DFT results

CoPtSi [Pnma], (101) surface; r2SCAN; work function φ: 5.05 eV
tetragonal TiFe<sub>4</sub>Co<sub>4</sub>ZnGa<sub>2</sub> (116) surface [I-4m2]; r2SCAN; work function φ: 4.59 eV
tetragonal Ti<sub>4</sub>ON<sub>4</sub> (110) surface [I4/m]; r2SCAN; work function φ: 3.62 eV
PbPt6O8 [Pm-3], (100) surface; r2SCAN; work function φ: 4.70 eV
tetragonal LiThSb<sub>2</sub> (102) surface [P4/nmm]; r2SCAN+rVV10; work function φ: 3.42 eV
monoclinic Zr<sub>2</sub>Al<sub>5</sub>Si (10-1) surface [P2<sub>1</sub>/m]; r2SCAN; work function φ: 4.08 eV
trigonal Sc<sub>2</sub>Zr<sub>3</sub>Te<sub>6</sub> (11-20) surface [P-31m]; r2SCAN+rVV10; work function φ: 4.15 eV
tetragonal Tm<sub>3</sub>As<sub>2</sub>S<sub>3</sub> (110) surface [I4/mmm]; r2SCAN+rVV10; work function φ: 3.40 eV
CoNi3H8 [Pm-3m], (111) surface, no spin; PBEsol; work function φ: 5.25 eV
half-Heusler yttrium platinum antimonide (100) surface; r2SCAN; work function φ: 3.75 eV
ScTc2SiC [Cmcm], (112) surface; r2SCAN; work function φ: 4.33 eV
orthorhombic Ba<sub>3</sub>Au<sub>4</sub>Ga<sub>4</sub> (103) surface [Immm]; r2SCAN; work function φ: 2.59 eV
monoclinic Sc<sub>3</sub>SiTe<sub>2</sub> (131) surface [C2/m]; r2SCAN; work function φ: 3.66 eV
cubic Sc<sub>3</sub>GaN (110) surface [Pm-3m]; r2SCAN; work function φ: 2.69 eV
orthorhombic Ta<sub>2</sub>NbB<sub>2</sub> (221) surface [Cmmm]; r2SCAN; work function φ: 4.38 eV
tetragonal Ta<sub>2</sub>Ru<sub>4</sub>ZnSn (101) surface [I4<sub>1</sub>/amd]; r2SCAN; work function φ: 4.15 eV
tetragonal PdPtHg<sub>2</sub> (111) surface [I4/mmm]; r2SCAN; work function φ: 4.68 eV
rhombohedral SrCu<sub>2</sub>Be (0001) surface [R-3m]; r2SCAN; work function φ: 2.55 eV
Nb3W [Cmme], (113) surface; r2SCAN; work function φ: 4.50 eV
HfBeGa2 [P4/mmm], (101) surface; r2SCAN; work function φ: 4.12 eV
ZnIn [P63/mmc], (10-11) surface; r2SCAN+rVV10; work function φ: 4.12 eV
hexagonal osmium monoboride (11-20) surface [P-6m2]; PBEsol; work function φ: 5.00 eV
tetragonal dicobalt boride (312) surface [I4/mcm]; r2SCAN; work function φ: 4.76 eV
tetragonal ScZrN<sub>2</sub> (110) surface [P4/mmm]; r2SCAN; work function φ: 2.04 eV
tetragonal RhGa<sub>5</sub> (100) surface [I4/mcm]; r2SCAN; work function φ: 4.22 eV
beta-divanadium hydride (001) surface [C2/m], a different cut; r2SCAN; work function φ: 4.65 eV
tetragonal ThSn<sub>2</sub>N (102) surface [P4/nmm]; r2SCAN; work function φ: 3.64 eV
Fe8Co7Ni [P4/mmm], (110) surface; r2SCAN; work function φ: 4.90 eV
cubic diplatinum silicide (111) surface [Fm-3m]; r2SCAN; work function φ: 4.93 eV; vs measured: Pt2Si (I4/mmm): work function 5.6 eV (approximate mid-value of reported values)
CrB2 [P63/mmc], (10-12) surface; r2SCAN; work function φ: 4.58 eV; vs measured: CrB2 (P6/mmm): work function 3.2 eV (298 K)
orthorhombic Pt<sub>5</sub>Zn<sub>4</sub>Ga (501) surface [Pmmm]; r2SCAN; work function φ: 4.98 eV
orthorhombic Ta<sub>2</sub>W<sub>2</sub>B (061) surface [Cmcm]; r2SCAN; work function φ: 4.63 eV